DFT results

InGaZnO4 (amorphous), O atom (neighbours Ga at 1.84 Å (which has 4 O), Ga at 1.85 Å (3 O), Zn at 1.93 Å (4 O); 3.35 Å from the defect) at an O vacancy holding one H (charge 0; as H on metal; the missing O was bonded to 2 Ga and 1 Zn; nearest metals Zn at 1.8 Å, Ga at 1.9 Å, Ga at 1.9 Å, Zn at 3.2 Å and In at 3.3 Å); LAK on r²SCAN geometries (remark: a learned potential made the glass; it may ionize in a larger cell; this form is never the stable one in HSE06); net s spin on the atom (in its PAW sphere) 0.008 electrons; net p spin on the atom (in its PAW sphere) 0.070 electrons